formula & space group & method & lowest zone-center optical phonon frequency (negative if imaginary) [cm^-1] \\
\hline
monoclinic ordered Sr0.5Ca0.5Cu2O3 & P2_1/m & SevenNet-l3i5 (machine-learned potential) & 57.19 \\
orthorhombic GaPt2Sc & Cmcm & DFT-PBEsol & 64.86 \\
tetragonal Cd2SiTe4 & I-42m & DFT-r2SCAN & 42.90 \\
trigonal Al2Co2Si & P-3m1 & DFT-PBEsol & 229.4 \\